AgLiSb [F-43m, #216], (110) surface plane | r2SCAN | workfunction 4.55 eV
Ba2O6SbSn [P4/mmm, #123], (101) surface plane | r2SCAN+rVV10 | workfunction 2.79 eV
AgAuK4 [I422, #97], (100) surface plane | PBEsol | workfunction 2.16 eV
VPd3 [P63/mmc], (30-31) surface | r2SCAN | workfunction 4.64 eV
Cr2Zr [I41/amd, #141], (301) surface plane | r2SCAN | workfunction 3.56 eV
C3NbZr2 [P63/mmc, #194], (10-12) surface plane | PBEsol | workfunction 3.81 eV
HfTi4Mo3 [R-3m], (11-20) surface | r2SCAN | workfunction 4.34 eV
ORb3 [P63/mcm, #193], (11-20) surface plane | r2SCAN+rVV10 | workfunction 1.87 eV
Mo2B [I4/m], (101) surface | r2SCAN | workfunction 3.98 eV
Al2H2N8Ti5 [P-3m1, #164], (0001) surface plane | r2SCAN | workfunction 1.54 eV
N3ScTi2 [Immm, #71], (103) surface plane | r2SCAN | workfunction 2.46 eV
ZrTa4N6 [P6322], (11-20) surface | r2SCAN | workfunction 3.71 eV
SbSn4 [C2/m, #12], (510) surface plane | r2SCAN | workfunction 4.36 eV
BBeZr [P63/mmc, #194], (11-24) surface plane | r2SCAN | workfunction 3.93 eV
Cs8Te [I4/m], (310) surface | r2SCAN | workfunction 1.90 eV
K5Te [Pmmn], (010) surface | r2SCAN | workfunction 2.35 eV